Computed values

Sc2Zn17 (R-3m)
functional: DFT (r2SCAN)
average Sc Bader charge: 1.53 e
average Zn Bader charge: -0.18 e

Mn3Ni12Cu (P4/mmm)
functional: DFT (r2SCAN)
PDOS(E_F) of manganese 3d orbitals per eV per atom of Mn: 0.23
PDOS(E_F) of nickel 3d orbitals per eV per atom of Ni: 0.61
PDOS(E_F) of copper 3d orbitals per eV per atom of Cu: 0.34